Calculated properties

* intermetallic Mg3Au4Zn (space group No. 123): rSCAN calculated VBM–CBM gap 0.00 eV